DFT results

MgMn3CrO8 in C2/m by r²SCAN+U shifted to the HSE06 gap → index of refraction at 589 nm along a principal axis tilted 9° from a 2.23, refractive index at 589 nm approximately along c* 2.35, index of refraction along b at a wavelength of 589 nm 2.47
C11H14CuN4O7 in P-1, triclinic by r²SCAN+rVV10 shifted to the HSE06 gap → n(589 nm) at 55° from the b axis 1.50, index of refraction at 589 nm along a principal axis tilted 31° from a 1.86, refractive index n for 589 nm light polarised at 28° to the c axis 1.91
Ba2DyAg5S6 in C2/m, monoclinic by r²SCAN shifted to the HSE06 gap → index of refraction along b at a wavelength of 589 nm 2.63, index of refraction at 589 nm along a principal axis tilted 30° from a 2.70, refractive index n for 589 nm light polarised at 35° to the c axis 2.74
Sr3(BO3)2 in Pnnm, orthorhombic by r²SCAN shifted to the HSE06 gap → index of refraction along a at a wavelength of 589 nm 1.68, index of refraction along b at a wavelength of 589 nm 1.66, nc(589 nm) 1.68
KHoW2O8 in C2/c, monoclinic by r²SCAN shifted to the HSE06 gap → refractive index n for 589 nm light polarised at 65° to the c axis 2.07, index of refraction at 589 nm along a principal axis tilted 24° from a 2.12, index of refraction along b at a wavelength of 589 nm 2.12
SrGaPuO5 in C2/c, monoclinic by r²SCAN shifted to the HSE06 gap → index of refraction along b at a wavelength of 589 nm 2.01, index of refraction at 589 nm along a principal axis tilted 12° from a 2.03, refractive index n for 589 nm light polarised at 11° to the c axis 2.13
Zn2NiIrO6 in P21/c, monoclinic by r²SCAN+U shifted to the HSE06 gap → index of refraction at 589 nm along a principal axis tilted 12° from a 3.49, refractive index n for 589 nm light polarised at 46° to the c axis 3.08, index of refraction along b at a wavelength of 589 nm 4.07
TlAg2YBr6 in R3, rhombohedral by r²SCAN+rVV10 shifted to the HSE06 gap → refractive index for 589 nm light polarised normal to the c axis 2.10, nc(589 nm) 2.09
TmMoO4 in C2/c, monoclinic by r²SCAN+U shifted to the HSE06 gap → n(589 nm) at 13° from the b axis 2.32, index of refraction at 589 nm along a principal axis tilted 47° from a 2.33, refractive index n for 589 nm light polarised at 5° to the c axis 2.49
(H5O2)2(SO4) in P-421c, tetragonal by r²SCAN+rVV10 shifted to the HSE06 gap → refractive index for 589 nm light polarised normal to the c axis 1.49, nc(589 nm) 1.45
CuMnBr3 in P21/m, monoclinic by r²SCAN+U+rVV10 shifted to the HSE06 gap → index of refraction at 589 nm along a principal axis tilted 22° from a 2.05, index of refraction along b at a wavelength of 589 nm 2.06, refractive index n for 589 nm light polarised at 20° to the c axis 2.09
NaNpSeS in R3m, rhombohedral by r²SCAN+rVV10 shifted to the HSE06 gap → refractive index for 589 nm light polarised normal to the c axis 2.63, nc(589 nm) 2.41
CuRuTaO6 in P42nm, tetragonal by r²SCAN shifted to the HSE06 gap → refractive index for 589 nm light polarised normal to the c axis 2.13, nc(589 nm) 1.40
Na4P4O12·4H2O in P-1 by r²SCAN shifted to the HSE06 gap → refractive index n for 589 nm light polarised at 40° to the c axis 1.47, index of refraction at 589 nm along a principal axis tilted 35° from a 1.48, n(589 nm) at 37° from the b axis 1.50
Ag3NbI2F6 in C2/m, monoclinic by r²SCAN shifted to the HSE06 gap → index of refraction at 589 nm along a principal axis tilted 38° from a 1.89, index of refraction along b at a wavelength of 589 nm 1.95, refractive index n for 589 nm light polarised at 40° to the c axis 2.02
Na2Pb3PuSe6 in C2/m, monoclinic by r²SCAN+rVV10 shifted to the HSE06 gap → refractive index n for 589 nm light polarised at 48° to the c axis 2.93, index of refraction along b at a wavelength of 589 nm 3.01, index of refraction at 589 nm along a principal axis tilted 29° from a 3.08